[DFT (PBEsol)] monoclinic Ag2Ca3Ba2 (space group C2/m): bulk modulus = 21 GPa
[r2SCAN meta-GGA] monoclinic Cu2BaGe (space group C2/m): bulk modulus = 59 GPa
[r2SCAN meta-GGA] orthorhombic LaSi (space group Cmcm): bulk modulus = 67 GPa
[PET-OMat-S (machine-learned potential)] Cs2GeCl5I (space group I4mm): bulk modulus = 8 GPa